Compound & Space group & Case & Functional & Remark & Result \\
\hline
NiPtAg2O4 & P2/m & +3% uniaxial strain along [010] & BEEF-vdW & - & lowest optical phonon at the zone centre (negative if imaginary) 22.46 cm⁻¹ \\
BaRuNiGe2 & I-4m2 & - & SevenNet-0 (machine-learned potential) & doubtful: it relaxed to a cell whose proportions differ from the given one's by over 8% & bulk modulus 58 GPa \\
Ba2MgS3 & P-3m1 & - & PET-MAD-S 1.6 (machine-learned potential) & - & volume 27 Å³ per atom \\
Pt2B & Pnnm & - & r2SCAN meta-GGA & - & lattice constant a 4.251 Å; lattice constant b 5.627 Å; lattice constant c 3.283 Å; density 16.96 g/cm³; mean distance to the nearest neighbour 2.156 Å; mean distance from Pt to its 3 nearest neighbours 2.162 Å \\